ordered Si0.5Sn0.5 [Cm], +2% biaxial strain parallel to (100)
functional: DFT-PBEsol
N(E) within ~0.2 eV of EF: 0.063 states/eV per atom
strain energy per atom: 8.278 meV atom⁻¹
average of the two in-plane principal stresses (tension taken as positive): 2.436 GPa

NiPt3Si4 [I4mm]
functional: DFT-PBE
N(E) within ~0.2 eV of EF: 0.179 states/eV per atom